{"compound": "gas-phase dissociation nPrSH → CH2CH2SH + CH3", "system": "parent molecule: 1-propanethiol", "method": "B2GP-PLYP-D3(BJ)//ωB97X-D3(BJ)", "remark": "not checked against measurements", "bond dissociation energy (BDE) at 0 K [eV]": 3.65}